{"formula": "L10 FePt", "sg": "No. 123", "xc": "HSE12s", "lowest optical phonon frequency at Γ (imaginary shown as negative) [1/cm]": 155.3}
{"formula": "Ba3La4O9", "sg": "R3", "xc": "r²SCAN+D3(BJ)", "me* [m0]": 0.65}
{"formula": "MgZn4S5", "sg": "No. 82", "xc": "PET-OMAD-S (machine-learned potential)", "bulk modulus K [GPa]": 71}
{"formula": "Mg2NaAlTe4", "sg": "No. 121", "xc": "PBEsol", "lowest optical phonon frequency at Γ (imaginary shown as negative) [1/cm]": 39.04, "average ε∞": 5.681, "long-wavelength refractive index n∞ averaged over polarisation directions": 2.383, "Δn (ne − no)": 0.022}
{"formula": "SrAuZn3", "sg": "No. 107", "xc": "vdW-DF2", "average DOS within approximately ±0.2 eV of the Fermi level [states/eV per atom]": 0.545}
{"formula": "orthorhombic NiGe", "sg": "Pnma", "xc": "mBEEF", "computed VBM–CBM gap [eV]": 0.00}
{"formula": "YZr3", "sg": "No. 25", "xc": "r²SCAN", "remark": "doubtful: the average over energy may be far from the value at the Fermi level itself, and can even change the other way", "average DOS within approximately ±0.2 eV of the Fermi level [states/eV per atom]": 0.834, "avg. Fermi velocity vF [10⁵ m/s]": 2.736}
{"formula": "NbW", "sg": "Cmmm", "case": "at 10 GPa", "xc": "HSE06", "volume [Å³/atom]": 16.0}
{"formula": "AsTaO4", "sg": "Pnc2", "xc": "r²SCAN", "Γ-point frequency of the computational cell's topmost phonon branch [1/cm]": 839.5}
{"formula": "In2Ni2Te", "sg": "No. 187", "xc": "PET-OMat-S (machine-learned potential)", "formation energy from the elements [eV atom⁻¹]": 0.02}
{"formula": "MgZn2S3", "sg": "No. 186", "xc": "HSE06", "computed minimum direct band gap [eV]": 3.595}
{"formula": "LaSc3N4", "sg": "No. 123", "xc": "PBEsol", "remark": "without LO-TO splitting", "maximum zone-center phonon frequency (no LO-TO splitting) [1/cm]": 594}
{"formula": "Rh3Sn", "sg": "I4/mmm", "case": "-2% biaxial strain in the (100) plane", "xc": "r²SCAN", "average DOS within approximately ±0.2 eV of the Fermi level [states/eV per atom]": 1.282, "avg. Fermi velocity vF [10⁵ m/s]": 2.112, "strain energy [meV/atom]": 12.30, "average of the two in-plane principal stresses (tension taken as positive) [GPa]": -6.747}
{"formula": "Al2BAs3", "sg": "No. 119", "case": "under an applied pressure of 8 GPa", "xc": "HSE06", "computed VBM–CBM gap [eV]": 1.41}
{"formula": "Sr2SbI", "sg": "No. 166", "xc": "revTPSS", "computed minimum direct band gap [eV]": 1.455}
{"formula": "Lu2OSeF2", "sg": "No. 166", "xc": "PBEsol", "bulk modulus K [GPa]": 123}